* the gas-phase reaction CoCl2(C2H4) → CoCl2 + C2H4: a collision-limit estimate on ωB97M(2)//PBE0-D3(BJ) (remark: not checked against measurements) log10 of an upper bound on the high-pressure rate constant in s⁻¹ (200 °C) 10.2, log10 of an upper bound on the high-pressure rate constant in s⁻¹ (300 °C) 11.2, log10 of an upper bound on the high-pressure rate constant in s⁻¹ (400 °C) 11.9
* gas-phase reaction Ag(guan) → Ag + guan, guan: N,N'-diisopropyl-2-dimethylamidoguanidinato: a collision-limit estimate on ωB97M(2)//PBE0-D3(BJ) (remark: not checked against measurements) log10 of an upper bound on the high-pressure rate constant in s⁻¹ (200 °C) -5.4, log10 of an upper bound on the high-pressure rate constant in s⁻¹ (300 °C) -1.5, log10 of an upper bound on the high-pressure rate constant in s⁻¹ (400 °C) 1.2
* gas-phase reaction Hf(MeCp)Me3 → Hf(MeCp)Me2 + Me: a collision-limit estimate on PBE0-D3(BJ) (remark: not checked against measurements) log10 of an upper bound on the high-pressure rate constant in s⁻¹ (200 °C) -16.5, log10 of an upper bound on the high-pressure rate constant in s⁻¹ (300 °C) -10.5, log10 of an upper bound on the high-pressure rate constant in s⁻¹ (400 °C) -6.2
* gas-phase reaction MoPhCl5 → MoCl5 + Ph: a collision-limit estimate on r2SCAN-D4//PBE0-D3(BJ) (remark: not checked against measurements) log10 of an upper bound on the high-pressure rate constant in s⁻¹ (200 °C) 9.9, log10 of an upper bound on the high-pressure rate constant in s⁻¹ (300 °C) 11.5, log10 of an upper bound on the high-pressure rate constant in s⁻¹ (400 °C) 12.6
* gas-phase reaction InH2F → InH2 + F: a collision-limit estimate on PBE0-D3(BJ) (remark: not checked against measurements) log10 of an upper bound on the high-pressure rate constant in s⁻¹ (200 °C) -36.6, log10 of an upper bound on the high-pressure rate constant in s⁻¹ (300 °C) -27.4, log10 of an upper bound on the high-pressure rate constant in s⁻¹ (400 °C) -20.8
* gas-phase reaction AlEt3(OMe2) → AlEt3 + Me2O: a collision-limit estimate on ωB97M-V//PBE0-D3(BJ) (remark: not checked against measurements) log10 of an upper bound on the high-pressure rate constant in s⁻¹ (200 °C) 8.7, log10 of an upper bound on the high-pressure rate constant in s⁻¹ (300 °C) 10.3, log10 of an upper bound on the high-pressure rate constant in s⁻¹ (400 °C) 11.4
* gas-phase reaction W(C2Me2)(CO)5 → W(CO)5 + butyne, C2Me2: 2-butyne, butyne: 2-butyne: a collision-limit estimate on CCSD(T)//PBE0-D3(BJ) (remark: not checked against measurements) log10 of an upper bound on the high-pressure rate constant in s⁻¹ (200 °C) 3.6, log10 of an upper bound on the high-pressure rate constant in s⁻¹ (300 °C) 6.1, log10 of an upper bound on the high-pressure rate constant in s⁻¹ (400 °C) 7.8
* the gas-phase reaction Ge(dmamp)2 → Ge(dmamp) + dmamp, dmamp: 1-dimethylamino-2-methyl-2-propoxo: a collision-limit estimate on r2SCAN-D4//PBE0-D3(BJ) (remark: not checked against measurements) log10 of an upper bound on the high-pressure rate constant in s⁻¹ (200 °C) -17.8, log10 of an upper bound on the high-pressure rate constant in s⁻¹ (300 °C) -10.9, log10 of an upper bound on the high-pressure rate constant in s⁻¹ (400 °C) -6.1
* gas-phase reaction AlCl3(SMe2) → AlCl3 + Me2S: a collision-limit estimate on ωB97M-V//PBE0-D3(BJ) (remark: not checked against measurements) log10 of an upper bound on the high-pressure rate constant in s⁻¹ (200 °C) 4.6, log10 of an upper bound on the high-pressure rate constant in s⁻¹ (300 °C) 6.9, log10 of an upper bound on the high-pressure rate constant in s⁻¹ (400 °C) 8.6
* gas-phase reaction Ge(OH)2 → Ge(OH) + OH: a collision-limit estimate on r2SCAN-D4//PBE0-D3(BJ) (remark: not checked against measurements) log10 of an upper bound on the high-pressure rate constant in s⁻¹ (200 °C) -30.5, log10 of an upper bound on the high-pressure rate constant in s⁻¹ (300 °C) -22.1, log10 of an upper bound on the high-pressure rate constant in s⁻¹ (400 °C) -16.2
* gas-phase reaction SnH3(vinyl) → SnH3 + vinyl: a collision-limit estimate on r2SCAN-D4//PBE0-D3(BJ) (remark: not checked against measurements) log10 of an upper bound on the high-pressure rate constant in s⁻¹ (200 °C) -13.4, log10 of an upper bound on the high-pressure rate constant in s⁻¹ (300 °C) -7.9, log10 of an upper bound on the high-pressure rate constant in s⁻¹ (400 °C) -4.1
* gas-phase reaction Sn(tBu)Cl3 → SnCl3 + tBu: a collision-limit estimate on r2SCAN-D4//PBE0-D3(BJ) (remark: not checked against measurements) log10 of an upper bound on the high-pressure rate constant in s⁻¹ (200 °C) -4.1, log10 of an upper bound on the high-pressure rate constant in s⁻¹ (300 °C) 0.2, log10 of an upper bound on the high-pressure rate constant in s⁻¹ (400 °C) 3.2